Computed values

When As3In5PSb (space group Imm2, no. 44) is calculated with HSE06 hybrid DFT, the calculated direct gap Eg,dir is 0.315 eV and the hole conductivity effective mass (directional harmonic mean) is 0.063 m_0.
When the (001) surface of GeSi5 (space group P2/c) (12.3 Å film, hydrogen-capped) is calculated with HISS, the calculated direct gap Eg,dir is 2.039 eV.